First-principles data

PBEsol on HSE06 geometries predicts that C on N's site next to Mg on Al's site in wurtzite AlN [P63mc] (charge -1, spin 1/2, about C3v symmetry, nucleus: Al with 3 N at 1.89 to 1.92 Å and 1 C at 1.91 Å, 1.91 Å from the atom with the most spin, mean of 3 alike) (remark: the isotropic part lacks core polarization) has a ²⁷Al isotropic hyperfine coupling constant of -24.2 MHz and a b(²⁷Al) = (A_∥ − A_iso)/2 of 1.68 MHz.
PBEsol on HSE06 geometries predicts that C on Al's site next to Mg on Al's site in alpha-Al2O3 [R-3c] (charge +3, spin 3/2, about C1 symmetry, nucleus: Al with 6 O at 1.83 to 2.02 Å, 2.02 Å from the atom with the most spin) (remark: the ground state is unsure; the isotropic part lacks core polarization) has a ²⁷Al isotropic hyperfine coupling constant of -10.2 MHz and a b(²⁷Al) = (A_∥ − A_iso)/2 of -0.10 MHz.